Calculated properties

| crystal | case | method | remark | solution energy (taking up bixbyite Lu2O3 and giving off monoclinic ZrO2) [eV per Lu] | change on doping in the vacuum-level step (face near the dopants minus far face) [eV] |
|---|---|---|---|---|---|
| vacuum-separated ZrO₂ (001) slab containing 6 cation layers and constructed from the monoclinic structure (space group P21/c) | 2×1 cell, bare, doped with 2 Lu for Zr and 1 O vacancy per 54 Å² cell, dopants in the outermost cation layer | r2SCAN on r2SCAN+rVV10 geometries | not checked against measurements | 0.175 | -0.89 |